With PBEsol + Boltzmann transport with a constant mean free path, we obtain for ZrIrSn (space group P6̄2m, no. 189) (r²SCAN geometry) (remark: not checked against measurements) a transverse ordinary magnetoresistance Δρ/ρ0 (three-axis mean, B × mean free path = 100 T·nm) of 0.60 %, a transverse ordinary magnetoresistance Δρ/ρ0 (three-axis mean, B × mean free path = 1000 T·nm) of 43 %, a longitudinal orbital magnetoresistance Δρ/ρ at Bℓ = 100 T nm, averaged over three axes of 0.21 % and a longitudinal orbital magnetoresistance Δρ/ρ at Bℓ = 1000 T nm, averaged over three axes of 8.1 %.
With r2SCAN + spin-orbit coupling + Boltzmann transport with a constant mean free path, we obtain for SrNiGe (space group Pnma, no. 62) (after r2SCAN structural relaxation, unit cell with b < a < c) (remark: not checked against measurements) a transverse ordinary magnetoresistance Δρ/ρ0 (three-axis mean, B × mean free path = 100 T·nm) of 2.1 %, a transverse ordinary magnetoresistance Δρ/ρ0 (three-axis mean, B × mean free path = 1000 T·nm) of 52 %, a longitudinal orbital magnetoresistance Δρ/ρ at Bℓ = 100 T nm, averaged over three axes of 0.49 % and a longitudinal orbital magnetoresistance Δρ/ρ at Bℓ = 1000 T nm, averaged over three axes of 13 %.